Computed values

(101)-oriented Rh5Zn4Si surface (P4/mmm), 5.8 Å film; r2SCAN+D3(BJ); vacuum work function 4.34 eV
(10-10)-oriented Au2Cu surface (P-62m), 6.5 Å film; r2SCAN+D3(BJ); vacuum work function 5.05 eV
(100)-oriented SrPd2Au4 surface (I4/mmm), 3.5 Å film; HISS (remark: doubtful); vacuum work function 5.29 eV
Ba4PdAu (C2/c), (001) surface, 9.5 Å film; optB88-vdW; vacuum work function 1.34 eV
(001)-oriented Pd7Cu4In surface (P-1), 19.8 Å film; r2SCAN; vacuum work function 4.89 eV
rock-salt InAs (Fm-3m), (110) surface, 8.0 Å film; vdW-DF-cx; vacuum work function 4.84 eV [observed: InAs (F-43m): work function = 4.9 eV (single crystal, (110) face, cleaved facet)]
(110)-oriented Fe4Pt3Ni surface (P4/mmm), 5.6 Å film; LDA; vacuum work function 5.00 eV
(10-10)-oriented K2NaBi surface (P63/mmc), 14.8 Å film; MS0; vacuum work function 2.43 eV
(10-11)-oriented CaIr2O6 surface (P-31m), 13.2 Å film; PBEsol (remark: doubtful); vacuum work function 5.22 eV
ZrMoSi (Pnma), (100) surface, 3.5 Å film; HSE06; vacuum work function 3.04 eV
(010)-oriented CoAl2Si2 surface (C2/m), 5.5 Å film; HISS; vacuum work function 4.91 eV
W2Mo3Se10, Ta substituting for Mo (site 3 of 3) in a sheet, 11.1% Ta; r2SCAN+D3(BJ)-ATM; vacuum work function 5.52 eV
SrPt2InSb (P21/m), (010) surface, 4.5 Å film; r2SCAN (remark: doubtful); vacuum work function 3.16 eV
(110)-oriented Hf3Ru2Ni surface (P4/mmm), 11.3 Å film; optPBE-vdW; vacuum work function 4.42 eV
(101)-oriented TaWSi4 surface (P4/mmm), 12.0 Å film; r2SCAN+SOC; vacuum work function 5.04 eV
(100)-oriented LaSc2Ga2 surface (I4/mmm), 8.8 Å film; PBEsol; vacuum work function 3.22 eV
Ba2CaCu2ZnO6 (P4/mmm), (101) surface, 11.0 Å film; WC; vacuum work function 3.25 eV
(010)-oriented LaPdAuSn2 surface (P21/m), 4.6 Å film; HISS+SOC; vacuum work function 4.38 eV
(100)-oriented TaAlB surface (Cmcm), 9.9 Å film; r2SCAN+SOC; vacuum work function 4.50 eV
(100)-oriented Ti2Ni2CuAl5 surface (P4/mbm), 13.0 Å film; r2SCAN; vacuum work function 4.40 eV
(100)-oriented HfNiGe2 surface (Pmn21), 7.8 Å film; PBEsol; vacuum work function 4.25 eV
(001)-oriented Au6Ag5Ge surface (Immm), 12.2 Å film; PBEsol (remark: doubtful: the k-mesh, or the interpolation on it, may be too coarse); vacuum work function 4.77 eV
TaSn2Se6, neutral Se on the Sn site (SeSn) in a sheet, 27-atom cell; r2SCAN; vacuum work function 5.23 eV
HfTe (P-6m2), (11-20) surface, 5.5 Å film; TM; vacuum work function 3.74 eV